1. L12 Pt3In (3 1 1), 4.8 Å film: r2SCAN+SOC work function φ 4.84 eV
2. tetragonal BeSiSb2 (1 1 0) in No. 122, 6.1 Å film: TASK (remark: doubtful) work function φ 5.11 eV
3. monoclinic TaSnPt2Se8 in No. 6, sheet, 2 layers: r2SCAN+D3(BJ) work function φ 5.07 eV
4. rhombohedral ordered GaP0.5As0.5 (0001) in No. 166, 13.0 Å film: MS-B86bl work function φ 3.97 eV